Relaxed structures from a DFT study of SiH3SiH2SiH2 adsorbed on Si-terminated IrSi(011) (axes b < a < c) precovered with 8.9 Cl per nm²

They can include metastable forms and reference structures, such as a clean host or a free molecule. Learned potentials proposed many of the starting structures, and made any amorphous part.

A slab (Cl14H7Ir48Si51), relaxed in rev-vdW-DF2 with the first 48 atoms held:
120
Lattice="13.176 0 0 -5.5698 11.9409 0 0 0 27.5" pbc="T T F"
Si 6.923 2.416 6
Si -0.296 2.818 6
Si 2.237 5.401 6
Si 8.194 5.803 6
Si -2.449 8.386 6
Si 3.507 8.788 6
Si 6.04 11.371 6
Si -1.179 11.774 6
Ir 0.398 0.6 6.788
Ir 4.62 2.107 6.788
Ir 8.888 3.585 6.788
Ir -0.066 5.092 6.788
Ir 4.201 6.571 6.788
Ir 8.423 8.078 6.788
Ir -0.485 9.556 6.788
Ir 3.737 11.063 6.788
Ir 6.696 0.194 7.05
Ir 10.963 1.672 7.05
Ir 2.009 3.179 7.05
Ir 6.277 4.657 7.05
Ir -2.677 6.164 7.05
Ir 1.59 7.643 7.05
Ir 5.812 9.15 7.05
Ir -3.096 10.628 7.05
Si 2.703 0.961 7.837
Si 8.66 1.364 7.837
Si 11.193 3.947 7.837
Si 3.973 4.349 7.837
Si 6.506 6.932 7.837
Si -0.713 7.334 7.837
Si 1.82 9.917 7.837
Si 7.777 10.319 7.837
Si 12.434 0.724 8.916
Si 5.215 1.126 8.916
Si 7.747 3.709 8.916
Si 0.528 4.111 8.916
Si 3.061 6.694 8.916
Si 9.018 7.096 8.916
Si -1.625 9.68 8.916
Si 4.331 10.082 8.916
Ir 10.131 0.415 9.704
Ir 1.222 1.894 9.704
Ir 5.444 3.401 9.704
Ir 9.712 4.879 9.704
Ir 0.758 6.386 9.704
Ir 5.025 7.864 9.704
Ir -3.929 9.371 9.704
Ir 0.339 10.849 9.704
Ir 2.846 4.496 9.942
Ir 2.427 8.948 9.89
Ir 6.638 10.466 9.941
Ir 3.319 0.002 10.024
Ir 7.534 1.504 9.957
Ir -1.369 2.987 9.994
Ir 7.13 5.978 10.005
Ir -1.844 7.484 9.965
Si 3.518 2.299 10.729
Si 4.845 5.629 10.745
Si 7.316 8.277 10.743
Si 2.633 11.217 10.743
Si 9.527 2.642 10.772
Si -1.176 5.29 10.753
Si 0.147 8.621 10.768
Si -4.541 11.593 10.754
Si 0.133 2.057 11.816
Si 6.098 2.468 11.815
Si 8.66 5.059 11.836
Si 3.921 8.051 11.849
Si -3.275 8.442 11.841
Si 5.202 11.463 11.821
Si 1.415 5.502 11.853
Si -0.767 10.941 11.864
Ir 2.111 3.265 12.517
Ir 1.628 7.791 12.516
Ir 5.891 9.253 12.541
Ir 6.768 0.255 12.578
Ir 11.034 1.757 12.63
Ir 6.334 4.714 12.62
Ir -2.583 6.237 12.628
Ir 4.145 1.248 12.748
Ir 3.703 5.829 12.736
Ir 8.435 2.849 12.836
Ir -0.518 4.29 12.769
Ir 7.922 7.261 12.775
Ir 3.282 10.308 12.812
Ir -3.067 10.625 12.772
Ir 7.558 11.812 12.823
Ir -0.959 8.77 12.973
Si 4.299 3.606 13.575
Si 5.666 6.896 13.649
Si 8.989 0.638 13.673
Si 1.939 0.917 13.68
Si 10.439 3.94 13.687
Si -0.19 6.564 13.669
Si 8.1 9.56 13.66
Si 1.094 9.848 13.715
Cl 0.87 3.518 14.643
H -1.462 8.399 14.559
Cl 11.86 0.785 14.738
Cl 5.665 0.867 14.665
Cl 7.223 3.864 14.733
Cl 9.343 6.673 14.706
Cl 4.66 9.568 14.68
Si -2.167 9.969 14.888
H -1.162 10.953 15.338
Cl 4.114 3.692 15.635
Cl 8.856 0.686 15.741
Cl 0.075 6.442 15.724
Cl 5.702 6.787 15.718
Cl 7.769 9.612 15.722
Cl 2.024 0.845 15.769
Cl 10.543 3.888 15.754
Cl 1.278 9.797 15.781
Si -2.583 9.082 17.048
H -3.438 7.871 17.189
H -1.173 8.7 17.395
H -4.577 11.233 18.395
H -2.234 11.91 18.462
Si -3.176 10.759 18.583
H -3.04 10.169 19.949

A slab (Cl14H7Ir48Si51), relaxed in rev-vdW-DF2 with the first 48 atoms held:
120
Lattice="13.176 0 0 -5.5698 11.9409 0 0 0 27.5" pbc="T T F"
Si 6.923 2.416 6
Si -0.296 2.818 6
Si 2.237 5.401 6
Si 8.194 5.803 6
Si -2.449 8.386 6
Si 3.507 8.788 6
Si 6.04 11.371 6
Si -1.179 11.774 6
Ir 0.398 0.6 6.788
Ir 4.62 2.107 6.788
Ir 8.888 3.585 6.788
Ir -0.066 5.092 6.788
Ir 4.201 6.571 6.788
Ir 8.423 8.078 6.788
Ir -0.485 9.556 6.788
Ir 3.737 11.063 6.788
Ir 6.696 0.194 7.05
Ir 10.963 1.672 7.05
Ir 2.009 3.179 7.05
Ir 6.277 4.657 7.05
Ir -2.677 6.164 7.05
Ir 1.59 7.643 7.05
Ir 5.812 9.15 7.05
Ir -3.096 10.628 7.05
Si 2.703 0.961 7.837
Si 8.66 1.364 7.837
Si 11.193 3.947 7.837
Si 3.973 4.349 7.837
Si 6.506 6.932 7.837
Si -0.713 7.334 7.837
Si 1.82 9.917 7.837
Si 7.777 10.319 7.837
Si 12.434 0.724 8.916
Si 5.215 1.126 8.916
Si 7.747 3.709 8.916
Si 0.528 4.111 8.916
Si 3.061 6.694 8.916
Si 9.018 7.096 8.916
Si -1.625 9.68 8.916
Si 4.331 10.082 8.916
Ir 10.131 0.415 9.704
Ir 1.222 1.894 9.704
Ir 5.444 3.401 9.704
Ir 9.712 4.879 9.704
Ir 0.758 6.386 9.704
Ir 5.025 7.864 9.704
Ir -3.929 9.371 9.704
Ir 0.339 10.849 9.704
Ir 7.114 5.958 9.942
Ir -1.835 7.493 9.904
Ir 3.317 -0.001 10.008
Ir 7.537 1.526 9.99
Ir -1.352 2.994 10.008
Ir 2.848 4.512 9.985
Ir 2.425 8.963 10.001
Ir 6.641 10.469 9.961
Si 3.499 2.295 10.74
Si 9.548 2.66 10.739
Si -1.21 5.309 10.728
Si 4.849 5.642 10.732
Si 7.318 8.253 10.725
Si 2.614 11.258 10.736
Si -4.533 11.589 10.743
Si 0.115 8.627 10.799
Si 0.125 2.022 11.825
Si 6.042 2.439 11.818
Si 1.348 5.458 11.827
Si 3.906 8.025 11.816
Si 5.181 11.452 11.828
Si 8.636 5.061 11.858
Si -3.281 8.424 11.875
Si -0.784 10.939 11.857
Ir 6.305 4.728 12.545
Ir -2.56 6.218 12.532
Ir 5.871 9.218 12.545
Ir 6.743 0.228 12.592
Ir 10.994 1.753 12.635
Ir 2.076 3.233 12.565
Ir 1.617 7.705 12.629
Ir 8.335 2.794 12.733
Ir -0.553 4.237 12.734
Ir 7.945 7.255 12.711
Ir -3.078 10.639 12.747
Ir 4.13 1.254 12.762
Ir 3.676 5.795 12.762
Ir 3.251 10.25 12.759
Ir 7.515 11.772 12.791
Ir -0.988 8.771 12.978
Si 8.974 0.624 13.627
Si 4.27 3.597 13.61
Si 10.344 4.009 13.616
Si 5.707 6.888 13.589
Si 8.107 9.498 13.629
Si 1.903 0.903 13.673
Si -0.432 6.519 13.682
Si 1.044 9.884 13.704
H -1.459 8.414 14.574
Cl 5.642 0.828 14.683
Cl 11.865 0.818 14.727
Cl 0.821 3.578 14.655
Cl 7.206 3.844 14.657
Cl 2.538 6.773 14.707
Cl 4.641 9.589 14.654
Si -2.218 9.963 14.876
H -1.252 10.947 15.405
Cl 8.859 0.673 15.695
Cl 4.164 3.625 15.678
Cl 10.297 4.051 15.682
Cl 5.861 6.773 15.651
Cl 7.724 9.619 15.681
Cl 1.954 0.847 15.764
Cl -0.398 6.366 15.755
Cl 1.232 9.812 15.773
H -3.508 7.614 16.809
Si -2.742 8.89 16.921
H -1.341 8.571 17.356
H -4.896 10.867 18.356
Si -3.495 10.401 18.555
H -2.573 11.576 18.553
H -3.386 9.718 19.88

A slab (Cl14H7Ir48Si51), relaxed in rev-vdW-DF2 with the first 48 atoms held:
120
Lattice="13.176 0 0 -5.5698 11.9409 0 0 0 27.5" pbc="T T F"
Si 6.923 2.416 6
Si -0.296 2.818 6
Si 2.237 5.401 6
Si 8.194 5.803 6
Si -2.449 8.386 6
Si 3.507 8.788 6
Si 6.04 11.371 6
Si -1.179 11.774 6
Ir 0.398 0.6 6.788
Ir 4.62 2.107 6.788
Ir 8.888 3.585 6.788
Ir -0.066 5.092 6.788
Ir 4.201 6.571 6.788
Ir 8.423 8.078 6.788
Ir -0.485 9.556 6.788
Ir 3.737 11.063 6.788
Ir 6.696 0.194 7.05
Ir 10.963 1.672 7.05
Ir 2.009 3.179 7.05
Ir 6.277 4.657 7.05
Ir -2.677 6.164 7.05
Ir 1.59 7.643 7.05
Ir 5.812 9.15 7.05
Ir -3.096 10.628 7.05
Si 2.703 0.961 7.837
Si 8.66 1.364 7.837
Si 11.193 3.947 7.837
Si 3.973 4.349 7.837
Si 6.506 6.932 7.837
Si -0.713 7.334 7.837
Si 1.82 9.917 7.837
Si 7.777 10.319 7.837
Si 12.434 0.724 8.916
Si 5.215 1.126 8.916
Si 7.747 3.709 8.916
Si 0.528 4.111 8.916
Si 3.061 6.694 8.916
Si 9.018 7.096 8.916
Si -1.625 9.68 8.916
Si 4.331 10.082 8.916
Ir 10.131 0.415 9.704
Ir 1.222 1.894 9.704
Ir 5.444 3.401 9.704
Ir 9.712 4.879 9.704
Ir 0.758 6.386 9.704
Ir 5.025 7.864 9.704
Ir -3.929 9.371 9.704
Ir 0.339 10.849 9.704
Ir 2.852 4.486 9.93
Ir -1.854 7.477 9.934
Ir 3.324 0.009 9.997
Ir 7.536 1.519 9.966
Ir -1.36 2.994 10.012
Ir 7.11 5.979 10.003
Ir 2.43 8.968 9.999
Ir 6.65 10.466 9.951
Si -1.182 5.3 10.723
Si 3.511 2.307 10.769
Si 9.53 2.654 10.78
Si 7.315 8.271 10.768
Si 0.123 8.629 10.772
Si 2.63 11.261 10.755
Si -4.526 11.597 10.785
Si 4.803 5.644 10.861
Si 0.192 2.085 11.834
Si 6.112 2.551 11.83
Si 8.641 5.101 11.83
Si 1.497 5.51 11.814
Si -3.251 8.508 11.831
Si -0.704 11.06 11.835
Si 5.231 11.475 11.824
Si 3.965 8.034 11.853
Ir 6.816 0.339 12.593
Ir 11.054 1.767 12.636
Ir 2.146 3.318 12.6
Ir -2.569 6.306 12.606
Ir 5.925 9.276 12.595
Ir -0.521 4.293 12.726
Ir 6.358 4.787 12.69
Ir 1.682 7.748 12.713
Ir -2.988 10.735 12.654
Ir 4.183 1.351 12.809
Ir 8.453 2.89 12.844
Ir 7.984 7.339 12.823
Ir 3.294 10.288 12.79
Ir -0.885 8.874 12.908
Ir 7.59 11.841 12.86
Ir 3.755 5.89 13.054
Si -0.311 6.599 13.453
Si 9.028 0.666 13.65
Si 1.972 0.975 13.699
Si 4.357 3.619 13.711
Si 10.448 3.968 13.653
Si 8.139 9.626 13.68
Si 1.09 9.972 13.698
Si 5.788 6.973 13.758
Cl 5.592 0.688 14.706
Cl 0.863 3.699 14.717
H 3.186 5.62 14.711
Cl 9.423 6.691 14.733
Cl 4.757 9.738 14.706
Cl 11.924 0.878 14.756
Cl 7.261 3.856 14.78
Cl -2.142 9.807 14.786
Si 2.389 7.072 14.875
H -0.533 6.194 15.139
Cl 8.905 0.705 15.722
Cl 10.597 3.927 15.731
H 3.283 7.88 15.729
Cl 2.031 0.904 15.771
Cl 4.282 3.514 15.797
Cl 5.949 6.897 15.832
Cl 8.013 9.662 15.751
Cl 1.186 9.947 15.789
Si 0.586 6.424 16.262
H -0.06 7.637 16.849
H -0.419 3.711 17.695
H 2.018 3.992 17.69
Si 0.705 4.673 17.84
H 0.628 5.361 19.164

A slab (Cl14H7Ir48Si51), relaxed in rev-vdW-DF2 with the first 48 atoms held:
120
Lattice="13.176 0 0 -5.5698 11.9409 0 0 0 27.5" pbc="T T F"
Si 6.923 2.416 6
Si -0.296 2.818 6
Si 2.237 5.401 6
Si 8.194 5.803 6
Si -2.449 8.386 6
Si 3.507 8.788 6
Si 6.04 11.371 6
Si -1.179 11.774 6
Ir 0.398 0.6 6.788
Ir 4.62 2.107 6.788
Ir 8.888 3.585 6.788
Ir -0.066 5.092 6.788
Ir 4.201 6.571 6.788
Ir 8.423 8.078 6.788
Ir -0.485 9.556 6.788
Ir 3.737 11.063 6.788
Ir 6.696 0.194 7.05
Ir 10.963 1.672 7.05
Ir 2.009 3.179 7.05
Ir 6.277 4.657 7.05
Ir -2.677 6.164 7.05
Ir 1.59 7.643 7.05
Ir 5.812 9.15 7.05
Ir -3.096 10.628 7.05
Si 2.703 0.961 7.837
Si 8.66 1.364 7.837
Si 11.193 3.947 7.837
Si 3.973 4.349 7.837
Si 6.506 6.932 7.837
Si -0.713 7.334 7.837
Si 1.82 9.917 7.837
Si 7.777 10.319 7.837
Si 12.434 0.724 8.916
Si 5.215 1.126 8.916
Si 7.747 3.709 8.916
Si 0.528 4.111 8.916
Si 3.061 6.694 8.916
Si 9.018 7.096 8.916
Si -1.625 9.68 8.916
Si 4.331 10.082 8.916
Ir 10.131 0.415 9.704
Ir 1.222 1.894 9.704
Ir 5.444 3.401 9.704
Ir 9.712 4.879 9.704
Ir 0.758 6.386 9.704
Ir 5.025 7.864 9.704
Ir -3.929 9.371 9.704
Ir 0.339 10.849 9.704
Ir -1.843 7.476 9.942
Ir 2.412 8.943 9.947
Ir 6.635 10.473 9.881
Ir 3.314 0.008 10.025
Ir 7.53 1.514 9.962
Ir -1.368 2.983 9.97
Ir 2.854 4.518 10.01
Ir 7.139 5.977 10.015
Si 3.501 2.305 10.748
Si 4.868 5.648 10.741
Si 7.303 8.294 10.7
Si 2.618 11.235 10.734
Si -4.559 11.594 10.737
Si 9.529 2.638 10.765
Si -1.187 5.278 10.751
Si 0.115 8.634 10.8
Si 0.143 2.055 11.82
Si 6.066 2.488 11.828
Si 8.621 5.018 11.833
Si 1.359 5.462 11.826
Si -3.284 8.449 11.834
Si 3.932 8.065 11.855
Si -0.791 10.961 11.857
Si 5.202 11.422 11.856
Ir 5.94 9.215 12.471
Ir 6.763 0.26 12.578
Ir 11.025 1.754 12.595
Ir 2.08 3.247 12.595
Ir 6.305 4.729 12.643
Ir -2.602 6.229 12.58
Ir 1.628 7.746 12.584
Ir 3.65 5.793 12.73
Ir 7.931 7.225 12.716
Ir 3.284 10.272 12.727
Ir 4.136 1.255 12.755
Ir 8.402 2.822 12.819
Ir -0.54 4.297 12.791
Ir -3.088 10.63 12.775
Ir 7.531 11.796 12.8
Ir -0.975 8.796 12.985
Si 9.004 0.576 13.639
Si 4.288 3.621 13.623
Si 5.663 7.011 13.595
Si 8.047 9.555 13.634
Si 1.912 0.926 13.67
Si 10.406 3.905 13.671
Si -0.388 6.555 13.698
Si 1.06 9.905 13.663
H -1.456 8.483 14.601
Cl 11.852 0.788 14.712
Cl 5.666 0.871 14.665
Cl 0.845 3.581 14.699
Cl 7.221 3.882 14.742
Cl 9.309 6.683 14.664
Cl 2.518 6.781 14.671
Si -2.21 10.004 14.906
H -1.184 10.969 15.357
Cl 8.886 0.606 15.709
Cl 4.164 3.651 15.691
Cl 10.46 3.84 15.737
Cl 5.61 7.027 15.66
Cl 7.684 9.624 15.687
Cl 1.342 9.807 15.717
Cl 1.978 0.858 15.76
Cl -0.425 6.428 15.777
Si -2.678 9.148 17.065
H -3.478 7.896 17.175
H -1.263 8.836 17.46
H -4.792 11.242 18.33
H 3.101 0.018 18.535
Si -3.395 10.79 18.585
H -3.32 10.178 19.947

A slab (Cl14Ir48Si48), relaxed in rev-vdW-DF2 with the first 48 atoms held:
110
Lattice="13.176 0 0 -5.5698 11.9409 0 0 0 27.5" pbc="T T F"
Si 6.923 2.416 6
Si -0.296 2.818 6
Si 2.237 5.401 6
Si 8.194 5.803 6
Si -2.449 8.386 6
Si 3.507 8.788 6
Si 6.04 11.371 6
Si -1.179 11.774 6
Ir 0.398 0.6 6.788
Ir 4.62 2.107 6.788
Ir 8.888 3.585 6.788
Ir -0.066 5.092 6.788
Ir 4.201 6.571 6.788
Ir 8.423 8.078 6.788
Ir -0.485 9.556 6.788
Ir 3.737 11.063 6.788
Ir 6.696 0.194 7.05
Ir 10.963 1.672 7.05
Ir 2.009 3.179 7.05
Ir 6.277 4.657 7.05
Ir -2.677 6.164 7.05
Ir 1.59 7.643 7.05
Ir 5.812 9.15 7.05
Ir -3.096 10.628 7.05
Si 2.703 0.961 7.837
Si 8.66 1.364 7.837
Si 11.193 3.947 7.837
Si 3.973 4.349 7.837
Si 6.506 6.932 7.837
Si -0.713 7.334 7.837
Si 1.82 9.917 7.837
Si 7.777 10.319 7.837
Si 12.434 0.724 8.916
Si 5.215 1.126 8.916
Si 7.747 3.709 8.916
Si 0.528 4.111 8.916
Si 3.061 6.694 8.916
Si 9.018 7.096 8.916
Si -1.625 9.68 8.916
Si 4.331 10.082 8.916
Ir 10.131 0.415 9.704
Ir 1.222 1.894 9.704
Ir 5.444 3.401 9.704
Ir 9.712 4.879 9.704
Ir 0.758 6.386 9.704
Ir 5.025 7.864 9.704
Ir -3.929 9.371 9.704
Ir 0.339 10.849 9.704
Ir 2.851 4.488 9.945
Ir 2.443 8.959 9.897
Ir -2.25 11.937 9.891
Ir 7.538 1.51 9.974
Ir -1.361 2.998 10.005
Ir 7.132 5.989 10.018
Ir -1.848 7.483 9.955
Ir 6.64 10.476 9.977
Si -1.168 5.299 10.742
Si 0.178 8.607 10.731
Si -4.524 11.602 10.735
Si 3.528 2.262 10.754
Si 9.533 2.645 10.779
Si 4.844 5.631 10.761
Si 7.307 8.29 10.768
Si 2.628 11.222 10.782
Si 0.144 2.05 11.832
Si 6.094 2.508 11.827
Si 8.651 5.063 11.841
Si 5.187 11.449 11.837
Si 1.434 5.508 11.859
Si 3.961 8.082 11.875
Si -3.272 8.473 11.87
Si -0.748 11.037 11.865
Ir 2.104 3.276 12.522
Ir 1.644 7.799 12.524
Ir -3.064 10.765 12.488
Ir 6.771 0.303 12.59
Ir 11.022 1.751 12.622
Ir 6.346 4.753 12.631
Ir -2.556 6.26 12.597
Ir 5.92 9.266 12.64
Ir -0.515 4.273 12.745
Ir -0.981 8.818 12.725
Ir 4.165 1.359 12.837
Ir 8.432 2.857 12.844
Ir 3.718 5.852 12.758
Ir 7.967 7.274 12.781
Ir 7.546 11.807 12.831
Ir 3.273 10.322 12.865
Si 4.297 3.644 13.637
Si -0.265 6.615 13.582
Si 8.238 9.598 13.643
Si 8.979 0.652 13.709
Si 1.978 0.86 13.71
Si 10.447 3.941 13.678
Si 5.696 6.932 13.67
Si 1.009 9.852 13.673
Cl 0.873 3.586 14.647
Cl 5.55 0.635 14.717
Cl 11.872 0.771 14.723
Cl 7.178 3.801 14.737
Cl 9.396 6.638 14.697
Cl 4.685 9.616 14.752
Cl -0.206 6.602 15.643
Cl 4.089 3.777 15.69
Cl 10.556 3.858 15.742
Cl 5.777 6.832 15.736
Cl 8.332 9.572 15.705
Cl 1.034 9.768 15.738
Cl 8.846 0.691 15.773
Cl 2.052 0.817 15.772
